DFT results

a free-standing (100) film of 6 cation layers cut from polar orthorhombic (Pca21) HfO2, polar axis c, 1×2 cell, bare, doped with 2 Sc for Hf and 1 O vacancy per 51 Å² cell, dopants in the second cation layer by r²SCAN on r²SCAN+rVV10 geometries (remark: not checked against measurements) => solution energy (taking up bixbyite Sc2O3 and giving off monoclinic HfO2) 0.493 eV per Sc, change on doping in the vacuum-level step (face near the dopants minus far face) -0.31 eV
a free-standing (001) film of 6 cation layers cut from monoclinic (P21/c) ZrO2, 2×1 cell, bare, doped with 2 Sc for Zr and 1 O vacancy per 54 Å² cell, dopants in the outermost cation layer by r²SCAN on r²SCAN+rVV10 geometries (remark: not checked against measurements) => solution energy (taking up bixbyite Sc2O3 and giving off monoclinic ZrO2) -0.014 eV per Sc, change on doping in the vacuum-level step (face near the dopants minus far face) -0.73 eV